Computed values

Pb2HgSTeSe (Cm, #8); MACE-MPA-0 (machine-learned potential) (remark: without LO-TO splitting); highest phonon wavenumber at q = 0 (without LO–TO splitting): 210 cm-1
GaAl5P4Sb2 (Cm, #8); PET-OMAD-S+D3(BJ) (machine-learned potential); heat of formation: -0.29 eV/atom
In2GaBNP3 (P1), +1% biaxial strain in the (010) plane; PBEsol (remark: doubtful: the gap is so narrow that the bands may be inverted); directionally averaged hole effective mass (harmonic mean): 0.216 m0
RhSbS (Pmn21, #31), +0.75% axial strain in the [100] direction; MACE-MPA-0 (machine-learned potential); V/N: 19.6 Å^3/atom
Mn2Ni3 (R-3m, #166), under biaxial strain of -2.4% in the (10-10) plane; PBEsol+DMFT; largest long-lived d-shell local moment in the paramagnetic state: 0.570 μB; maximum instantaneous local moment of a d shell: 2.110 μB; quasiparticle mass enhancement factor m*/mb: 1.761
MoFe4Au (F-43m, #216); r2SCAN (remark: doubtful); heat of formation: 0.13 eV/atom
La2STeH2 (P-3m1, #164); WC; calculated smallest direct gap: 1.665 eV
Au4Bi3Sb (I4/mmm, #139); r2SCAN; density of states N(E) averaged over approximately EF ± 0.2 eV: 0.480 states/eV per atom
LaAgO2 (P63/mmc, #194); PBEsol; V/N: 18.9 Å^3/atom
CuAlF6 (R-3, #148); r2SCAN; total magnetic moment per atom: 0.25 μB per atom
urea phase IV (CH4N2O), external pressure of 2 GPa; HSE06+D3(BJ) (remark: without LO-TO splitting); highest phonon wavenumber at q = 0 (without LO–TO splitting): 3652 cm-1
Ta5Sb (Cmmm, #65), external pressure of 0.5 GPa; r2SCAN; V/N: 18.4 Å^3/atom